Relaxed structures from a DFT study of As on Ga's site at the As core of the Lomer edge dislocation in GaAs (F-43m)

They can include metastable forms and reference structures, such as a clean host or a free molecule. Learned potentials proposed many of the starting structures, and made any amorphous part.

The defect in the dipole's cell (As281Ga279, charge +2), relaxed in r2SCAN:
560
Lattice="19.9079 -20.1493 -2.0116 19.9108 20.1493 1.9971 0 0 16.0337" pbc="T T T"
As 19.392 -19.516 -1.936
Ga 19.94 -17.997 -0.005
As 18.067 -16.513 -0.002
As 22.043 -16.539 -0.041
Ga 16.578 -12.165 -0.028
Ga 20.455 -12.232 -0.003
Ga 24.474 -12.236 0.016
Ga 12.648 -11.98 -0.011
As 26.543 -10.853 0.004
As 22.47 -10.798 -0.005
As 10.628 -10.672 -0.008
As 14.664 -10.693 -0.019
As 18.541 -10.745 -0.01
Ga 8.616 -6.668 -0.002
Ga 12.601 -6.675 -0.011
Ga 16.506 -6.557 -0.012
Ga 20.379 -6.472 -0.009
Ga 24.387 -6.464 -0.009
Ga 28.472 -6.377 -0.008
Ga 32.569 -6.398 -0.009
As 10.614 -5.365 -0.005
As 6.71 -5.22 -0.002
As 14.506 -5.218 -0.009
As 18.364 -5.031 -0.008
As 22.325 -5.022 -0.008
As 26.362 -4.971 -0.009
As 34.671 -5.001 -0.007
As 30.522 -4.86 -0.008
Ga 9.368 -1.236 -0.004
Ga 11.807 -1.237 -0.003
Ga 5.495 -0.8 -0.011
Ga 15.671 -0.821 -0.005
Ga 37.2 -0.797 0.026
Ga 1.488 -0.742 -0.002
Ga 19.695 -0.741 -0.007
Ga 23.736 -0.697 -0.008
Ga 27.826 -0.619 -0.01
Ga 33.193 -0.644 -0.009
As 19.546 -19.41 1.994
Ga 18.302 -15.09 2
Ga 22.259 -15.141 1.984
As 20.334 -13.664 1.993
As 24.349 -13.731 1.989
As 16.483 -13.517 1.994
Ga 18.54 -9.353 1.994
Ga 22.466 -9.357 1.997
Ga 26.517 -9.377 2.005
Ga 10.619 -9.329 1.996
Ga 14.646 -9.34 1.985
As 8.609 -8.012 2.001
As 12.637 -8.021 1.992
As 16.584 -7.925 1.994
As 20.478 -7.892 1.996
As 24.473 -7.92 1.997
As 28.522 -7.867 2
Ga 10.596 -4.035 1.999
Ga 6.814 -3.853 2.001
Ga 14.377 -3.858 1.994
Ga 18.162 -3.622 1.996
Ga 22.136 -3.592 1.995
Ga 34.79 -3.563 2.009
Ga 26.226 -3.517 1.994
Ga 30.519 -3.367 1.996
As 8.774 -2.518 1.998
As 12.425 -2.514 2.002
As 5.088 -2.203 1.995
As 16.109 -2.21 1.999
As 36.937 -2.177 2.029
As 20.051 -2.143 1.997
As 24.063 -2.113 1.996
As 28.226 -2.02 1.994
As 32.809 -2.039 1.999
Ga 8.166 1.906 1.995
Ga 13.03 1.903 2.003
Ga 4.033 2.103 1.994
Ga 17.172 2.092 2.001
Ga 21.195 2.144 1.999
Ga 25.136 2.206 1.997
Ga 35.915 2.195 1.991
Ga 28.797 2.686 1.994
Ga 32.263 2.68 1.992
As 10.608 3.098 2
As 6.23 3.468 1.994
As 14.986 3.452 2.005
As 19.099 3.576 2.003
As 23.075 3.637 2
As 26.775 3.938 1.996
As 34.286 3.933 1.99
As 30.532 4.281 1.992
Ga 8.61 7.72 2.005
Ga 12.633 7.71 2.002
Ga 16.705 7.853 2.003
Ga 20.699 7.891 2.002
Ga 24.597 8.009 1.998
Ga 28.519 8.173 1.992
As 10.622 9.238 2.003
As 14.629 9.253 2.002
As 18.685 9.324 2.003
As 22.609 9.392 2
As 26.511 9.474 1.996
Ga 24.623 13.588 1.998
Ga 16.748 13.664 2.001
Ga 20.756 13.664 2
As 18.805 15.109 1.999
As 22.764 15.111 1.996
Ga 19.954 -18.005 3.999
As 22.042 -16.557 3.997
As 18.077 -16.513 3.999
Ga 24.436 -12.284 3.996
Ga 20.45 -12.243 3.997
Ga 16.556 -12.137 3.999
Ga 12.639 -11.974 4.002
As 26.514 -10.881 3.997
As 22.46 -10.806 3.997
As 10.621 -10.667 4.004
As 14.646 -10.674 3.999
As 18.538 -10.747 3.998
Ga 8.618 -6.669 4.005
Ga 12.605 -6.681 3.999
Ga 16.504 -6.557 3.998
Ga 20.377 -6.471 3.999
Ga 24.386 -6.46 3.998
Ga 28.476 -6.371 3.999
Ga 32.569 -6.4 4.004
As 10.618 -5.368 4.004
As 6.712 -5.219 4.004
As 14.505 -5.218 4
As 18.361 -5.031 4
As 22.324 -5.02 4
As 26.363 -4.969 3.998
As 34.673 -5.005 4.01
As 30.526 -4.856 4
Ga 9.38 -1.241 4.004
Ga 11.814 -1.243 4.006
Ga 5.531 -0.82 4.004
Ga 15.673 -0.822 4.003
Ga 1.53 -0.747 4.008
Ga 19.696 -0.741 4.002
Ga 23.736 -0.697 4.001
Ga 37.307 -0.711 3.996
Ga 27.826 -0.62 3.999
Ga 33.222 -0.628 3.996
As 7.731 0.524 4.001
As 13.478 0.518 4.009
As 3.659 0.7 4.002
As 17.557 0.691 4.006
As 21.592 0.746 4.003
As 25.63 0.821 4.002
As 35.423 0.814 3.996
As 29.285 1.348 3.997
As 31.772 1.345 3.997
Ga 10.61 4.628 4.004
Ga 6.399 4.91 4.001
Ga 14.82 4.898 4.008
Ga 18.88 4.999 4.006
Ga 22.853 5.051 4.004
Ga 26.685 5.309 4
Ga 34.38 5.307 3.994
Ga 30.534 5.581 3.997
As 8.579 6.208 4.004
As 12.646 6.202 4.006
As 16.79 6.396 4.008
As 20.814 6.468 4.007
As 24.67 6.634 4.003
As 28.524 6.842 3.998
As 32.543 6.841 3.994
Ga 10.616 10.739 4.008
Ga 14.635 10.742 4.007
Ga 18.679 10.769 4.007
Ga 22.601 10.784 4.005
Ga 26.508 10.821 4
As 16.67 12.206 4.006
As 20.661 12.241 4.004
As 24.555 12.217 4.001
As 12.625 12.259 4.008
Ga 18.988 16.533 4.007
Ga 22.955 16.525 3.999
As 21.06 17.998 4.002
As 19.546 -19.41 6.007
Ga 18.301 -15.09 5.996
Ga 22.259 -15.141 6.01
As 20.334 -13.664 6.001
As 24.349 -13.731 6.003
As 16.483 -13.516 6.004
Ga 18.539 -9.353 6.001
Ga 22.465 -9.357 5.998
Ga 26.516 -9.378 5.991
Ga 10.618 -9.327 6.01
Ga 14.645 -9.339 6.011
As 8.608 -8.009 6.013
As 12.637 -8.02 6.009
As 16.584 -7.924 6.004
As 20.478 -7.892 6.002
As 24.473 -7.92 5.999
As 28.521 -7.868 5.996
Ga 10.599 -4.036 6.007
Ga 6.822 -3.862 6.013
Ga 14.38 -3.859 6.004
Ga 18.164 -3.622 6.004
Ga 22.138 -3.593 6.004
Ga 26.228 -3.517 6.003
Ga 34.816 -3.535 6.001
Ga 30.525 -3.365 6.002
As 8.777 -2.52 6.005
As 12.429 -2.517 6.013
As 5.1 -2.212 6.01
As 16.111 -2.211 6.008
As 20.052 -2.144 6.006
As 24.064 -2.113 6.005
As 36.98 -2.129 5.999
As 28.228 -2.02 6.003
As 32.822 -2.029 6.001
Ga 8.172 1.906 6.007
Ga 13.03 1.902 6.012
Ga 4.046 2.1 6.009
Ga 17.172 2.092 6.009
Ga 21.194 2.144 6.007
Ga 25.136 2.206 6.006
Ga 35.926 2.205 5.997
Ga 28.798 2.685 6.002
Ga 32.264 2.683 6.001
As 10.608 3.099 6.009
As 6.233 3.466 6.006
As 14.985 3.452 6.013
As 19.098 3.576 6.011
As 23.074 3.637 6.009
As 26.775 3.937 6.004
As 34.287 3.934 5.999
As 30.532 4.282 6.001
Ga 8.597 7.714 6.008
Ga 12.627 7.708 6.01
Ga 16.702 7.852 6.011
Ga 20.697 7.891 6.011
Ga 24.595 8.009 6.007
Ga 28.514 8.176 6.003
As 10.612 9.232 6.009
As 14.625 9.25 6.01
As 18.683 9.322 6.011
As 22.607 9.392 6.009
As 26.507 9.477 6.006
Ga 24.627 13.586 6.006
Ga 16.752 13.663 6.012
Ga 20.761 13.662 6.01
As 18.81 15.106 6.012
As 22.768 15.11 6.004
Ga 19.94 -17.994 8.003
As 18.066 -16.512 7.999
As 22.045 -16.538 8.035
Ga 16.577 -12.164 8.025
Ga 20.455 -12.232 7.998
Ga 24.474 -12.237 7.978
Ga 12.647 -11.979 8.014
As 26.542 -10.854 7.991
As 22.469 -10.798 7.999
As 10.628 -10.671 8.014
As 14.663 -10.692 8.017
As 18.541 -10.744 8.006
Ga 8.617 -6.667 8.019
Ga 12.602 -6.674 8.01
Ga 16.507 -6.557 8.008
Ga 20.38 -6.472 8.007
Ga 24.387 -6.464 8.005
Ga 28.472 -6.378 8.003
Ga 32.567 -6.401 7.999
As 10.615 -5.364 8.014
As 6.711 -5.217 8.021
As 14.507 -5.218 8.011
As 18.364 -5.031 8.009
As 22.326 -5.022 8.008
As 26.362 -4.971 8.006
As 34.672 -5.005 7.992
As 30.523 -4.86 8.003
Ga 9.38 -1.241 8.011
Ga 11.815 -1.243 8.015
Ga 5.531 -0.82 8.016
Ga 15.673 -0.822 8.012
Ga 1.53 -0.747 8.013
Ga 19.696 -0.741 8.01
Ga 23.736 -0.697 8.009
Ga 37.307 -0.711 8.001
Ga 27.826 -0.62 8.007
Ga 33.222 -0.628 8.004
As 7.731 0.524 8.011
As 13.478 0.518 8.018
As 3.659 0.7 8.016
As 17.557 0.691 8.014
As 21.593 0.746 8.012
As 25.63 0.821 8.01
As 35.422 0.813 7.999
As 29.285 1.348 8.006
As 31.771 1.345 8.004
Ga 10.61 4.628 8.015
Ga 6.399 4.91 8.014
Ga 14.82 4.898 8.016
Ga 18.88 4.999 8.015
Ga 22.853 5.051 8.013
Ga 26.685 5.309 8.008
Ga 34.38 5.307 8.002
Ga 30.533 5.581 8.005
As 8.579 6.208 8.013
As 12.646 6.202 8.014
As 16.79 6.396 8.017
As 20.814 6.468 8.015
As 24.67 6.634 8.011
As 28.523 6.843 8.007
As 32.543 6.841 8.004
Ga 10.612 10.735 8.011
Ga 14.635 10.739 8.013
Ga 18.68 10.767 8.015
Ga 22.604 10.783 8.014
Ga 26.508 10.822 8.012
As 16.671 12.202 8.013
As 20.663 12.238 8.013
As 24.556 12.219 8.012
As 12.621 12.251 8.012
Ga 19 16.543 8.011
Ga 22.965 16.519 8.01
As 21.079 17.997 8.008
As 19.393 -19.513 9.936
Ga 18.379 -15.133 10.009
Ga 22.367 -15.033 9.995
As 20.37 -13.651 9.999
As 24.427 -13.658 9.977
As 16.531 -13.562 10.034
Ga 18.545 -9.354 10.011
Ga 22.47 -9.36 10.008
Ga 26.516 -9.38 10.006
Ga 10.62 -9.328 10.017
Ga 14.645 -9.336 10.013
As 8.609 -8.012 10.021
As 12.636 -8.018 10.014
As 16.588 -7.926 10.013
As 20.483 -7.893 10.011
As 24.475 -7.921 10.009
As 28.522 -7.87 10.008
Ga 10.594 -4.033 10.018
Ga 6.813 -3.852 10.027
Ga 14.379 -3.857 10.013
Ga 18.164 -3.622 10.013
Ga 22.138 -3.593 10.012
Ga 34.79 -3.563 9.992
Ga 26.227 -3.519 10.011
Ga 30.518 -3.37 10.007
As 8.772 -2.516 10.014
As 12.425 -2.514 10.024
As 5.088 -2.202 10.025
As 16.111 -2.211 10.017
As 36.937 -2.177 9.968
As 20.053 -2.144 10.015
As 24.064 -2.114 10.013
As 28.226 -2.021 10.011
As 32.809 -2.04 10.001
Ga 8.166 1.906 10.019
Ga 13.029 1.902 10.021
Ga 4.034 2.102 10.025
Ga 17.172 2.092 10.018
Ga 21.195 2.144 10.016
Ga 25.136 2.206 10.014
Ga 35.914 2.195 10.003
Ga 28.796 2.686 10.01
Ga 32.262 2.68 10.009
As 10.608 3.098 10.019
As 6.23 3.467 10.019
As 14.985 3.452 10.022
As 19.098 3.576 10.02
As 23.075 3.637 10.017
As 26.775 3.938 10.012
As 34.285 3.933 10.007
As 30.532 4.281 10.01
Ga 8.608 7.718 10.013
Ga 12.633 7.709 10.018
Ga 16.705 7.852 10.02
Ga 20.699 7.89 10.019
Ga 24.597 8.009 10.016
Ga 28.519 8.174 10.013
As 10.621 9.235 10.016
As 14.629 9.251 10.018
As 18.686 9.322 10.02
As 22.609 9.391 10.018
As 26.511 9.475 10.016
Ga 24.626 13.587 10.018
Ga 16.752 13.663 10.014
Ga 20.761 13.662 10.015
As 18.81 15.106 10.01
As 22.768 15.11 10.016
As 20.015 -18.221 12.017
As 18.148 -16.63 12.015
As 22.169 -16.323 12.013
Ga 16.574 -12.151 12.016
Ga 20.46 -12.241 12.014
Ga 24.469 -12.249 12.014
Ga 12.647 -11.979 12.018
As 26.539 -10.86 12.014
As 22.471 -10.802 12.014
As 10.628 -10.672 12.02
As 14.659 -10.686 12.016
As 18.547 -10.747 12.015
Ga 8.616 -6.668 12.025
Ga 12.602 -6.674 12.016
Ga 16.507 -6.556 12.015
Ga 20.38 -6.473 12.016
Ga 24.388 -6.465 12.015
Ga 28.473 -6.378 12.014
Ga 32.569 -6.398 12.013
As 10.615 -5.365 12.022
As 6.71 -5.219 12.027
As 14.507 -5.218 12.019
As 18.365 -5.031 12.017
As 22.326 -5.022 12.016
As 26.363 -4.972 12.015
As 34.671 -5.001 12.009
As 30.522 -4.86 12.013
Ga 9.368 -1.235 12.021
Ga 11.807 -1.238 12.024
Ga 5.495 -0.8 12.032
Ga 15.672 -0.821 12.02
Ga 37.2 -0.797 11.972
Ga 1.488 -0.742 12.022
Ga 19.696 -0.741 12.019
Ga 23.736 -0.697 12.018
Ga 27.826 -0.62 12.016
Ga 33.193 -0.645 12.009
As 7.715 0.528 12.024
As 13.476 0.518 12.027
As 3.616 0.726 12.044
As 17.557 0.691 12.023
As 21.593 0.746 12.02
As 25.63 0.82 12.018
As 35.38 0.791 11.995
As 31.766 1.34 12.012
As 29.282 1.35 12.015
Ga 10.622 4.63 12.022
Ga 6.424 4.923 12.017
Ga 14.826 4.899 12.025
Ga 18.883 4.999 12.024
Ga 22.857 5.051 12.021
Ga 26.691 5.309 12.016
Ga 34.404 5.295 12.016
Ga 30.547 5.577 12.015
As 8.599 6.215 12.019
As 12.654 6.204 12.023
As 16.795 6.397 12.025
As 20.818 6.468 12.024
As 24.675 6.633 12.02
As 28.534 6.839 12.017
As 32.563 6.832 12.014
Ga 10.617 10.739 12.02
Ga 14.637 10.742 12.021
Ga 18.679 10.769 12.023
Ga 22.602 10.784 12.022
Ga 26.508 10.821 12.02
As 16.671 12.206 12.02
As 20.661 12.241 12.021
As 24.556 12.218 12.022
As 12.626 12.259 12.019
Ga 18.987 16.533 12.014
Ga 22.955 16.525 12.022
As 21.06 17.998 12.013
Ga 18.38 -15.133 14.021
Ga 22.367 -15.033 14.033
As 20.37 -13.651 14.029
As 24.426 -13.658 14.049
As 16.532 -13.562 13.998
Ga 18.545 -9.354 14.018
Ga 22.47 -9.36 14.02
Ga 26.517 -9.379 14.023
Ga 10.62 -9.328 14.023
Ga 14.645 -9.336 14.017
As 8.609 -8.012 14.028
As 12.636 -8.018 14.02
As 16.588 -7.926 14.019
As 20.483 -7.893 14.02
As 24.475 -7.921 14.02
As 28.522 -7.869 14.021
Ga 10.593 -4.033 14.025
Ga 6.814 -3.855 14.031
Ga 14.377 -3.856 14.02
Ga 18.163 -3.622 14.021
Ga 22.137 -3.594 14.021
Ga 34.793 -3.558 14.018
Ga 26.226 -3.519 14.02
Ga 30.516 -3.372 14.019
As 8.771 -2.517 14.023
As 12.423 -2.513 14.03
As 5.086 -2.209 14.027
As 16.11 -2.21 14.025
As 36.934 -2.166 14.015
As 20.052 -2.144 14.023
As 24.064 -2.114 14.021
As 28.225 -2.022 14.02
As 32.804 -2.042 14.017
Ga 8.175 1.917 14.025
Ga 13.033 1.906 14.029
Ga 17.175 2.093 14.026
Ga 21.199 2.144 14.024
Ga 35.934 2.127 14.014
Ga 4.017 2.185 14.026
Ga 25.144 2.207 14.022
Ga 28.809 2.691 14.018
Ga 32.291 2.668 14.017
As 10.617 3.1 14.026
As 6.248 3.484 14.023
As 14.99 3.452 14.03
As 19.102 3.576 14.028
As 23.08 3.636 14.026
As 26.784 3.939 14.021
As 34.333 3.909 14.015
As 30.559 4.274 14.017
Ga 8.611 7.72 14.025
Ga 12.635 7.71 14.027
Ga 16.706 7.853 14.028
Ga 20.699 7.891 14.027
Ga 24.597 8.009 14.024
Ga 28.519 8.174 14.02
As 10.623 9.238 14.026
As 14.63 9.253 14.027
As 18.686 9.324 14.028
As 22.609 9.391 14.026
As 26.511 9.475 14.023
Ga 24.624 13.588 14.026
Ga 16.748 13.664 14.025
Ga 20.756 13.664 14.025
As 18.805 15.109 14.022
As 22.764 15.111 14.024
As 7.715 0.527 16.023
As 13.476 0.519 16.034
As 3.616 0.726 16.008
As 17.557 0.691 16.031
As 21.593 0.746 16.028
As 25.63 0.82 16.027
As 35.381 0.791 16.034
As 31.766 1.341 16.023
As 29.282 1.351 16.022
Ga 10.622 4.631 16.03
Ga 6.424 4.923 16.031
Ga 14.826 4.899 16.033
Ga 18.883 4.999 16.032
Ga 22.857 5.051 16.029
Ga 26.691 5.309 16.025
Ga 34.404 5.295 16.014
Ga 30.547 5.577 16.02
As 8.599 6.216 16.032
As 12.655 6.205 16.032
As 16.795 6.397 16.034
As 20.818 6.468 16.032
As 24.675 6.633 16.028
As 28.534 6.838 16.022
As 32.563 6.831 16.016
Ga 10.617 10.739 16.031
Ga 14.636 10.742 16.031
Ga 18.678 10.77 16.032
Ga 22.601 10.785 16.03
Ga 26.508 10.821 16.027
As 16.67 12.206 16.03
As 20.66 12.241 16.029
As 24.555 12.217 16.028
As 12.625 12.259 16.031
Ga 18.981 16.537 16.027
Ga 22.95 16.527 16.027
As 21.056 18.002 16.024
